Calculated properties

With r2SCAN-D4/SMD//B3LYP-D4, we obtain for the aqueous cleavage of the Si-N bond of SiF3-NHSiH3 (a cluster model of silicon nitride) by NH2O⁻ (3 further explicit waters, etchant at 1 mol/L, an alternative to the lowest path found, associative path) (remark: this method missed its lab check; rough, as a constrained structure stands in for a saddle; ωB97M-V's Si-N barriers are far below those from measured etch rates) a Δ‡G at 25 °C (greatest increase from the reactants or any preceding local minimum) of 41.4 kJ/mol.
Calculations on the gas-phase reaction Hf(NMe2)3(NiPr2) → HfH(NMe2)3 + iPrN=CMe2 with r2SCAN-D4//PBE0-D3(BJ) (remark: not checked against measurements) yield a reaction enthalpy change, ΔH_rxn (298 K) of 164.3 kJ/mol.
Calculations on ClF3 adsorbed on bare Mo(110) (coverage 0.89 per nm², reacted: split into Cl (on Mo) and 3 × F (on Mo), 3 Cl-F bonds opened) with r2SCAN+rVV10 yield a shortest Cl-Mo bond length between adsorbate and surface of 2.50 angstrom and a shortest F-Mo bond length between adsorbate and surface of 2.12 angstrom.
With PBEsol, we obtain for layered hexagonal GaN doped with 25 cat% Dy, held flat (zero pressure, one Ga36Dy12N48 SQS) (remark: not checked against measurements) an energy above the wurtzite phase of 293.7 meV per formula unit.
With r²SCAN, we obtain for an In atom (bonded to 6 O at 2.07 to 2.65 Å) in amorphous InGaZnO4 of low density (5.24 g/cm³) (defect-free, quenched sample 6) (remark: such values missed their lab check, which had only other elements; a learned potential made the glass) a ¹¹⁵In quadrupolar coupling constant C_Q of 297 MHz and a quadrupolar asymmetry of 0.62.
With r²SCAN, we obtain for vacancy-assisted diffusion of substitutional chlorine on oxygen sites in MgO (path: the lowest for long-range travel, charge +1) (remark: a rival form or path lies close; a doubtful electronic state; not checked against measurements) a lowest eigenvalue of the saddle-point elastic dipole tensor relative to the orientation-averaged ground state (positive for lattice expansion) of 6.2 eV, a middle principal value of the elastic dipole difference between the transition state and the orientational average of the ground state, positive for expansion of 8.7 eV and a largest eigenvalue of ΔP_ij = P_ij(saddle) − ⟨P_ij(ground state)⟩ averaged over orientations (positive for lattice expansion) of 18.8 eV.
Calculations on gaseous BOF⁺ (doublet, cation of: fluorooxoboron) with ωB97X-D3(BJ) yield a harmonic vibrational frequency of mode 1 of 4 (ascending order) of 398 1/cm, a harmonic vibrational frequency of mode 2 of 4 (ascending order) of 450 1/cm, a harmonic vibrational frequency of mode 3 of 4 (ascending order) of 986 1/cm and a harmonic vibrational frequency of mode 4 of 4 (ascending order) of 1960 1/cm.
Calculations on MeSH adsorbed on bare NiSi(010), in the setting Pnma, whose b is the shortest axis (associative (non-dissociative) adsorption at 0.89 nm⁻²) with vdW-DF2 (remark: the thin slab distorts; the surface is metastable, as it has a lower form; at best metastable, as a reacted form is lower in r2SCAN+rVV10) yield a shortest S-Ni bond length between adsorbate and surface of 2.46 angstrom.
With transition-state theory on ωB97M-V//r2SCAN+rVV10, we obtain for the reaction BuPO3H2* → BuPO3H2 at a full inhibitor layer of butylphosphonic acid (bound by BuPO3H2 + OH* → PC4H10O3* + H2O; 3.4 per nm²) on a-TiO2 slab with 4.1 surface OH per nm² (A = 1.46 nm² per cell) (remark: r2SCAN+rVV10 missed its lab check on layers' densities and losses; from a constrained structure, not a true saddle; one patch of a glass that a learned potential made; the loss may only thin the layer; with estimated vibrations) a lg(r_net / s⁻¹) per site, competing pathways excluded, T = 150 °C of -12.1, a lg(r_net / s⁻¹) per site, competing pathways excluded, T = 250 °C of -5.8, a lg(r_net / s⁻¹) per site, competing pathways excluded, T = 350 °C of -1.5 and a lg(r_net / s⁻¹) per site, competing pathways excluded, T = 450 °C of 1.6.
Calculations on an O atom (bonded to 3 In and 1 Ga; 3.72 Å from the defect) at interstitial H (charge -1; as a hydroxyl; nearest metals Ga at 2.6 Å, In at 2.6 Å, In at 2.6 Å, In at 2.7 Å and In at 3.2 Å) in amorphous In-Ga oxide (In:Ga = 1:1) with r²SCAN (remark: such values missed their lab check; a learned potential made the glass; it may ionize in a larger cell; metals trap two of the electrons, and in HSE06 such forms are almost never as stable as charge +1) yield a ¹⁷O quadrupolar coupling constant C_Q of 2.30 MHz and a quadrupolar asymmetry of 0.34.
Calculations on Hf0.5Zr0.5O2:Sc (Pca2₁, 12.5% cation-site substitution, 3.12% of O sites vacant for charge balance) (Hf14Zr14Sc4O62 SQS (one configuration), (111) film, in-plane strain -2% biaxial, single domain, long axis labelled 1, polarization axis labelled 3 with its sense taken from the fluorite parent) with r²SCAN (remark: not checked against measurements; the polar phase is strongly distorted) yield a C11 of 343 GPa, a C22 of 419 GPa, a C33 of 435 GPa, a C23 of 148 GPa, a C13 of 116 GPa and a C12 of 158 GPa.
With RPBE, we obtain for the point defect Fe_Ni in Ni (remark: this method missed its lab check) a triply degenerate eigenvalue of the elastic dipole tensor (> 0 for dilatation of the crystal) of 1.0 eV.